{"compound": "BiCuTeBr2", "space_group": "Pnma", "method": "HSEsol", "calculated E_gap [eV]": 1.7}